Calculated properties

r²SCAN+rVV10 predicts that imidazole adsorbed on bare Mo(110) (coverage 0.89 per nm², intact) has a shortest bond from adsorbate N to surface Mo of 2.16 Å, a shortest bond from adsorbate C to surface Mo of 2.14 Å, a largest change in C-N bond length on adsorption of 0.143 Å, a largest change in C-C bond length on adsorption of 0.093 Å and a largest change in C-H bond length on adsorption of 0.018 Å.